| Compound | Symmetry | Case | Functional | Remark | Result | experiment |
|---|---|---|---|---|---|---|
| CrVO4-type indium orthophosphate | - | substitutional Tl on the In site, 1 in every 6 substituted | DD-PBE0 | - | calculated largest Eg near the Fermi energy 5.389 eV; calculated E_gap (HOMO-LUMO) 5.389 eV | undoped InPO4 (orthorhombic, Cmcm): band gap 4.5 eV |
| SnZnSSe | - | substitutional Br on the Se site in a sheet, doped with 25% bromine | HISS | doubtful | calculated largest Eg near the Fermi energy 0.780 eV | - |
| Bi2Se3O10 | C2/c, No. 15 | - | HSE12 | - | calculated largest Eg near the Fermi energy 5.596 eV; calculated E_gap (HOMO-LUMO) 5.596 eV | - |
| RbBrCl2 | P63/mmc | Te substituting for Br, 1 in 8 | DD-RSH-CAM | doubtful | calculated largest Eg near the Fermi energy 3.490 eV | - |
| calcium pyroantimonate | Fd-3m, No. 227 | - | DFT-HSE06 | - | calculated largest Eg near the Fermi energy 1.449 eV; calculated E_gap (HOMO-LUMO) 1.449 eV | Ca2Sb2O7 (weberite, Imma): band gap 3.9 eV |
| silver tetrathioarsenate | Pmn21, No. 31 | - | DFT-HSE06 | doubtful | calculated largest Eg near the Fermi energy 1.603 eV | - |
| YSc4In3N8 | P2/m, No. 10 | neutral vacant N site (next to 3 In, 2 Sc and 1 Y), simulation box of 32 atoms | DFT-HSE06 | - | calculated largest Eg near the Fermi energy 1.233 eV; calculated E_gap (HOMO-LUMO) 0.000 eV | - |
| BaIn2Te4 | Cccm, No. 66 | substitutional Bi on the Te site (site 1 of 2), 1 in every 16 substituted | r²SCANh | - | calculated largest Eg near the Fermi energy 1.083 eV; calculated E_gap (HOMO-LUMO) 1.083 eV; total spin magnetic moment of the cell 1 Bohr magnetons; largest local magnetic moment (spin contribution) 0.410 Bohr magnetons | - |